## coincidence interface of Al(111) with Ti(0001), 13:12 surface unit cells, twist angle 16.1°, in-plane strain in Ti of 0.2% and 0.2%
r²SCAN results
remark: an idealized interface; a lower structure may exist; the misfit has moved into the conductor
lowest formation energy of an interfacial Al vacancy (against bulk Al): 0.53 eV
lowest formation energy of an interfacial Al interstitial (against bulk Al): 0.1 eV

## coincidence interface of Al(111) with Al2-terminated α-Al2O3(0001), lattices matched 3:1 by surface cells, in-plane rotation 30°, Al2O3 lattice strained to fit by 2.8% and 2.8%
r²SCAN results
remark: an idealized interface; the interface's composition is only metastable
lowest formation energy of an interfacial Al vacancy (against bulk Al): 0.70 eV
lowest formation energy of an interfacial Al interstitial (against bulk Al): 2.37 eV